Calculations on the reaction Al(acac)* + F* + Hacac(g) → Al(acac)2* + HF(g) at a top Al atom (originally bonded to 3 O and 3 F) on fluorinated α-phase Al2O3(0001) with 15.3 F per square nanometre (1.37 nm² cell) with RPBE//r2SCAN+rVV10 (remark: not checked against measurements; a state may be metastable) yield an energy change on ligand uptake of -0.56 eV. Calculations on atomic Si adsorbed on Si-terminated tetragonal MoSi2(112) precovered with 12.1 O per nm² (1.24 nm² cell) with rev-vdW-DF2 (remark: the surface itself rearranges; the layer rearranges into a higher form than its reference, and a lower one may exist; the layer has a lower arrangement that the search missed; may include a further rebuilding of the surface) yield a net charge of the adsorbed species by Bader analysis of 0.14 e, a change in surface work function after adsorption of -0.02 eV and a highest-frequency harmonic mode of the adsorbate of 504 1/cm. With LC-ωPBE-D3(BJ)/SMD//B3LYP-D4, we obtain for hydrolytic cleavage of the indium–nitrogen bond of the InN model compound In(OH)F(H2O)-NHIn(OH)2(H2O) by H2O in an aqueous medium (3 further explicit waters, in pure water, hydrolysis) (remark: this method missed its lab check; includes the metal's uptake of water; the metal may hold too few waters; forms with a further bridge, which can be much lower, were left out) a ΔG(separated reactants → reactant complex) at 25 °C of -26.1 kJ/mol, a Gibbs free energy of activation for In–N bond cleavage at 25 °C relative to the separated reactants of 42.4 kJ/mol and a Gibbs free energy of the product complex relative to the separated reactants at 25 °C of -43.3 kJ/mol. With ωB97M-V/SMD//B3LYP-D4, we obtain for the sixth transition state in the aqueous cleavage of the Si-N bond of Si(NH2)2F-N(SiH3)2 (a cluster model of silicon nitride) by H3PO4 (3 further explicit waters, etchant at 1 mol/L, associative path; at this point: Si-N breaks) a Wiberg bond index of the Si–N bond to the leaving group of 0.12, a charge of the central Si in Knizia's intrinsic atomic orbital scheme of 1.87 e and an intrinsic atomic orbital (IAO) charge of the departing nitrogen of -1.16 e. With PBE0-D3(BJ)//ωB97X-D3(BJ), we obtain for the gas-phase electron-impact dissociative ionization e + RhCl2(NH2) → RhCl2⁺ + NH2 + 2e (remark: not checked against measurements; a ground state's spin is unsure) a 0 K thermochemical limit for the reaction of 12.08 eV. Calculations on Sc3Cu4Si4 in Immm (r2SCAN structure, axes a < b < c) with HSE06 + Boltzmann transport with a constant mean free path (remark: the same calculation in r2SCAN missed its lab check; so anisotropic that a polycrystal's value can lie far from the mean) yield a single-band carrier concentration at 295 K from the absolute value of the mean R_H of 0.768 ×10²² cm⁻³ and a Hall mobility per nanometre of carrier mean free path (T = 295 K) of 2.84 cm²/Vs. With B2GP-PLYP-D3(BJ)//ωB97X-D3(BJ), we obtain for the dissociation of an isolated GaHBr molecule into GaBr and H⁻ upon capture of a free electron (remark: not checked against measurements) a 0 K thermochemical limit for the reaction of 0.42 eV. With r2SCAN-D4//ωB97X-D3(BJ), we obtain for the gas-phase oxidative addition Ir(acac)(cod) + HCl → IrH(acac)(cod)Cl (acac: acetylacetonate, cod: 1,5-cyclooctadiene) (remark: the same calculation in ωB97M-V missed its lab check on activation energies) an activation enthalpy ΔH‡ at 298 K for the singlet pathway from isolated reactants of 7.9 kJ/mol. With r²SCAN, we obtain for the point defect Ni_Sn in cassiterite (SnO2) a QTAIM charge of the Ni atom with the defect in the 0 charge state of 1.62 e and a QTAIM charge of the Ni atom with the defect in the -2 charge state of 1.37 e. With r²SCAN, we obtain for an O atom (bonded to 2 In, 1 Ga and 1 Zn; 2.80 Å from the defect) at an O vacancy holding one H (charge +1; as H on metal; the missing O was bonded to 3 In and 1 Zn; nearest metals Zn at 1.8 Å, In at 2.1 Å, In at 2.4 Å, In at 2.5 Å and Ga at 3.6 Å) in amorphous InGaZnO4 (a-InGaZnO4) (remark: such values missed their lab check; a learned potential made the glass) a ¹⁷O NMR quadrupolar coupling parameter C_Q of 2.50 MHz and a quadrupolar asymmetry parameter η_Q of 0.69. With ωB97M-V/C-PCM//B3LYP-D4, we obtain for the splitting of the silicon–hydrogen bond of Si(SiH3)F2–H (a cluster mimicking silicon) by HF dissolved in water (3 further explicit waters, etchant at 1 mol/L, associative path) (remark: this method missed its lab check; the change with temperature is unreliable) a log10 of the reaction rate per bond in 1/s from the Eyring equation at 80 °C with 1 M etchant of 3.0. With r2SCAN+rVV10, we obtain for polar orthorhombic (Pca21) HfO2 with Si on 6.25% of the cation sites (clamped to the polar phase's (001) plane at -3% biaxial strain, in its own lowest orientation, one quasi-random Hf30Si2O64 cell) an effective CN of Si of 5.1, a mean Si bond length of 1.786 Å, an effective CN of Hf of 6.5, a mean Hf bond length of 2.113 Å, an effective CN of O of 3.1 and a mean O bond length of 2.076 Å.